Simulation summary

## bare W(110), tris(cyclopentadienyl)lanthanum adsorbed on a full inhibitor layer of butanethiol (bound by BuSH → C4H9S* + ½ H2; 6.1 per nm²), 1.48 nm² cell, gas at 10 Pa
transition-state theory on r2SCAN+rVV10 results
remark: not checked against measurements; with estimated vibrations
log₁₀ of the equilibrium fractional surface coverage of the undissociated molecule at 250 °C, reactions excluded: -8.6

## clean (111) facet of Cu, Co(CO)3(NO) adsorbed on a full inhibitor layer of butanethiol (bound by BuSH → C4H9S* + ½ H2; 6.1 per nm²), 1.48 nm² slab cell, gas phase at 10 Pa
transition-state theory on rev-vdW-DF2//r2SCAN+rVV10 results
remark: not checked against measurements; with estimated vibrations
log₁₀ of the equilibrium fractional surface coverage of the undissociated molecule at 250 °C, reactions excluded: -10.8

## bare Ru(0001), dimethylbis(methylcyclopentadienyl)hafnium adsorbed on a full inhibitor layer of aniline (bound by aniline → C6H6N* + ½ H2; 1.9 per nm²), less one molecule per cell,, 1.57 nm² cell, gas at 10 Pa
transition-state theory on r2SCAN+rVV10 results
remark: not checked against measurements; with estimated vibrations
log₁₀ of the equilibrium fractional surface coverage of the undissociated molecule at 250 °C, reactions excluded: 0.0

## pristine TiN(100), MoO2Cl2 adsorbed on a full inhibitor layer of methanesulfonic acid (bound by MeSO3H → CH3SO3* + ½ H2; 5.6 per nm²), 1.78 nm² slab cell, gas phase at 10 Pa
transition-state theory on optB88-vdW//r2SCAN+rVV10 results
remark: not checked against measurements; its electronic state is in doubt; with estimated vibrations
log₁₀ of the equilibrium fractional surface coverage of the undissociated molecule at 400 °C, reactions excluded: -9.5

## OH-terminated amorphous SiO2 (4.1 OH nm⁻²), trihydrido(trimethylamine)aluminium adsorbed, 1.45 nm² slab cell, gas phase at 10 Pa
transition-state theory on ωB97M-V//r2SCAN+rVV10 results
remark: not checked against measurements; one patch of a glass that a learned potential made; the slab has a lower form
log₁₀ of the equilibrium fractional surface coverage of the undissociated molecule at 250 °C, reactions excluded: -2.7

## amorphous HfO2 with 6.7 OH per nm², tetrakis(dimethylamido)hafnium adsorbed on a full inhibitor layer of p-toluidine (bound by toluidine + OH* → C7H8N* + H2O; 4.2 per nm²), less one molecule per cell,, 1.19 nm² cell, gas at 10 Pa
transition-state theory on optB88-vdW//r2SCAN+rVV10 results
remark: not checked against measurements; one patch of a glass that a learned potential made; with estimated vibrations
log₁₀ of the equilibrium fractional surface coverage of the undissociated molecule at 250 °C, reactions excluded: -4.8

## Si(100)-(2×1), with one H on each dimer atom, tetraisopropoxohafnium adsorbed, 2.36 nm² cell, gas at 10 Pa
transition-state theory on HSE06-D3(BJ)//r2SCAN+rVV10 results
remark: not checked against measurements
log₁₀ of the equilibrium fractional surface coverage of the undissociated molecule at 250 °C, reactions excluded: -7.2

## bare TiSi2 (C54) (001), tetrakis(dimethylamido)hafnium adsorbed on a full inhibitor layer of ethanol (bound by EtOH → C2H5O* + H*; 5.1 per nm²), 1.57 nm² slab cell, gas phase at 10 Pa
transition-state theory on r2SCAN+rVV10 results
remark: not checked against measurements; the slab has a lower form; with estimated vibrations
log₁₀ of the equilibrium fractional surface coverage of the undissociated molecule at 250 °C, reactions excluded: -10.2

## H-terminated Ge(100)-(2×1), one H per surface dimer atom, SiHCl3 adsorbed, 1.28 nm² slab cell, gas phase at 10 Pa
transition-state theory on optB88-vdW//r2SCAN+rVV10 results
remark: not checked against measurements
log₁₀ of the equilibrium fractional surface coverage of the undissociated molecule at 250 °C, reactions excluded: -9.0

## OH-terminated amorphous Al2O3 (7.2 OH nm⁻²), diethylzinc adsorbed on a full inhibitor layer of (dimethylamino)trimethylsilane (bound by SiMe3(NMe2) + H* → SiC3H9* + C2H7N; 2.7 per nm²), 1.11 nm² slab cell, gas phase at 10 Pa
transition-state theory on rev-vdW-DF2//r2SCAN+rVV10 results
remark: not checked against measurements; one patch of a glass that a learned potential made; the slab has a lower form; with estimated vibrations
log₁₀ of the equilibrium fractional surface coverage of the undissociated molecule at 250 °C, reactions excluded: -7.8

## disordered RuO2 layer on Ru(0001), with 3.8 OH per nm² (a model of ruthenium's native oxide), carrying the product of O-H* + MoOF4 → O-MoOF3* + HF, H2 adsorbed, 1.57 nm² slab cell, gas phase at 10 Pa
transition-state theory on rev-vdW-DF2//r2SCAN+rVV10 results
remark: not checked against measurements; its electronic state is in doubt; one patch of a glass that a learned potential made
log₁₀ of the equilibrium fractional surface coverage of the undissociated molecule at 250 °C, reactions excluded: -7.5

## clean (0001) facet of Co, bis(cyclopentadienyl)cobalt adsorbed on a full inhibitor layer of acetic acid (bound by AcOH → C2H3O2* + ½ H2; 6.8 per nm²), 1.47 nm² slab cell, gas phase at 10 Pa
transition-state theory on rev-vdW-DF2//r2SCAN+rVV10 results
remark: not checked against measurements; its electronic state is in doubt; with estimated vibrations
log₁₀ of the equilibrium fractional surface coverage of the undissociated molecule at 250 °C, reactions excluded: -10.6

## hexagonal La2O3(0001) surface with a hydroxyl density of 10.0 OH/nm², bis(ethylcyclopentadienyl)ruthenium adsorbed on a full inhibitor layer of aniline (bound by aniline + OH* → C6H6N* + H2O; 3.3 per nm²), 1.20 nm² slab cell, gas phase at 10 Pa
transition-state theory on optB88-vdW//r2SCAN+rVV10 results
remark: not checked against measurements; the slab has a lower form; the surface has many forms, and lower ones may exist; with estimated vibrations
log₁₀ of the equilibrium fractional surface coverage of the undissociated molecule at 250 °C, reactions excluded: -5.6

## wurtzite-type CoO(0001) surface with a bridging OH coverage of 5.7 nm⁻² (model of the native oxide of Co), bis(ethylbenzene)molybdenum adsorbed, 1.40 nm² slab cell, gas phase at 10 Pa
transition-state theory on HSE06-D3(BJ)//r2SCAN+rVV10 results
remark: not checked against measurements
log₁₀ of the equilibrium fractional surface coverage of the undissociated molecule at 250 °C, reactions excluded: -4.8

## clean (110) facet of Mo, MoCl5 adsorbed on a full inhibitor layer of (dimethylamino)dimethyl(3,3,3-trifluoropropyl)silane (bound by SiMe2(C2H4CF3)(NMe2) → SiC7H15NF3* + ½ H2; 2.0 per nm²), 1.54 nm² slab cell, gas phase at 10 Pa
transition-state theory on r2SCAN+rVV10 results
remark: not checked against measurements; the adsorbed precursor is ionized, so this holds only at about one per cell; with estimated vibrations
log₁₀ of the equilibrium fractional surface coverage of the undissociated molecule at 400 °C, reactions excluded: 0.0

## Cu2O(100) surface bearing 5.6 bridging OH groups per nm², representing the native oxide of copper, HfCl4 adsorbed on a full inhibitor layer of 3-hexyne (bound by hexyne + H* → C6H11*; 2.8 per nm²), 1.43 nm² slab cell, gas phase at 10 Pa
transition-state theory on HSE06-D3(BJ)//r2SCAN+rVV10 results
remark: not checked against measurements; it binds more strongly between the inhibitors; with estimated vibrations
log₁₀ of the equilibrium fractional surface coverage of the undissociated molecule at 250 °C, reactions excluded: -0.6